Computed values

Q: What does rev-vdW-DF2 give for PtGeSe (#29)?
A: The density ρ is 10.22 g/cc and the E_compound − E_competing phases is -173 meV atom⁻¹.
As measured, it has a density of 10.52 g/cm³ (orthorhombic, X-ray density).

Task: estimate the r2SCAN+rVV10 result for ordered NaAlTe1.5S0.5 (#5).
Answer: density ρ 3.60 g/cc, E_compound − E_competing phases 16 meV atom⁻¹ and cohesive energy of the solid 3.48 eV per atom